formula	symmetry	case	theory	remark	result	lab value
Tl3AsSe3	No. 160	(11-20) face, 14.7 Å thick film	HSE06@PBE	-	calculated band gap Eg 1.3 eV	bulk Tl3AsSe3 (R3m): band gap = 1.3 eV
W2CO	P3m1	(11-20) surface, 8.8 Å film	PBE	doubtful: it includes the strain energy of another functional's geometry	surface energy 0.5 J/m²	-
zinc blende ZnS	-	(110) face, 7.6 Å thick film	HSE06@PBE	-	calculated minimum direct band gap 3.630 eV	bulk ZnS (β, zincblende, F-43m): band gap = 3.84 eV
WTiO4	Pmma	(100) surface, 7.9 Å film	optB86b-vdW+U	-	DOS within ~0.2 eV of EF 0.225 states/eV per atom	-
ordered WGe0.5Si1.5	No. 10	-	PBEsol	-	DOS within ~0.4 eV of EF 0.161 states/eV per atom	-
hcp Lu	-	(0001) face, 5.5 Å thick film	PBE	-	surface energy 1.1 J/m²	-
HfZrO4	-	(010) film, about 10 Å thick (on the ordered crystal's own axes), with Se for the outermost O	HSE06@PBE	-	electron affinity 3.9 eV	-
InSc2Y3N6	No. 10	substitutional strontium on the scandium site (Sr_Sc), 1 in every 4 substituted	r2SCAN	-	calculated maximum gap around the Fermi energy 1.190 eV; calculated energy of the lowest unoccupied state relative to the highest occupied state 0.000 eV	-
Sn4Pt	No. 68	(001) face, 6.4 Å thick film	LDA	-	DOS within ~0.2 eV of EF 0.475 states/eV per atom	-
Si2CN4	No. 41	(100) face, 5.5 Å thick film	PBEsol	-	calculated band gap Eg 3.6 eV	-
normal spinel SnMg2O4	-	-	PBEsol	-	E_form -2.4 eV per atom	-
CuBa	No. 194	(10-10) face, 11.7 Å thick film	PBE	-	surface energy 0.6 J/m²	-
FeB-type TiSi	Pnma	(001) surface, 12.5 Å film	PBEsol	doubtful: it includes the strain energy of another functional's geometry	surface energy 2.7 J/m²	-
ordered InP0.4As0.6	No. 160	(11-20) face, 8.5 Å thick film	r2SCAN	doubtful: it includes the strain energy of another functional's geometry	surface energy 0.6 J/m²	-
Cd2MgO3	No. 156	(11-20) face, 8.7 Å thick film	PBE	-	electron affinity 4.6 eV	-
TiHfSi6O16	No. 5	-	PBE	doubtful	direction-averaged hole mass mh (harmonic mean) 1.868 m0	-